Computed values

compound  case  method  remark  EFS relative to neutral site + NH₃(g) [eV]
O-site vacancy near the SiO₂ (nitrided)/SiC (4H, polar faces) interface  0.4 Å into the amorphous SiO2 from interface 1, the Si face, (0001), of 4H-SiC against nitrided SiO2, total charge 0, reaction: Si-Si + NH3 → Si-NH2 + H-Si  HSE06  one path at one site in one model; an end point may not be fully relaxed; may include a change elsewhere in the stack; not checked against measurements  -0.37